monoclinic C₁₄H₁₄Cl₂N₂O₄ in P2₁, no. 4 was studied in r2SCAN+rVV10, where its calculated VBM–CBM gap equals 4.0 eV.
monoclinic C₁₄H₁₂N₄PbS₂ in Pc, no. 7 was studied in DFT-HSE06, where its calculated VBM–CBM gap equals 4.0 eV.
Within DFT-HSE06, tetragonal SnRh₄FeMg₂ in P4/mmm, no. 123 is found to have a calculated VBM–CBM gap of 0.0 eV.
Within DFT-r2SCAN, BaPd2S3 in P41212 is found to have a calculated VBM–CBM gap of 0.9 eV.
Within DFT-r2SCAN, rhombohedral Y₂AsSe in R3̄m, no. 166 is found to have a calculated VBM–CBM gap of 0.0 eV.
Within r2SCAN+U, CuMg14MnO16 in Pmmm is found to have a calculated VBM–CBM gap of 0.0 eV.
Within DFT-HSE06, monoclinic PdTa₂Se₂S₄ in C2/m, no. 12 is found to have a calculated VBM–CBM gap of 0.4 eV.
orthorhombic PdNi₅Fe₆ in Cmmm, no. 65 was studied in DFT-HSE06, where its calculated VBM–CBM gap equals 0.0 eV.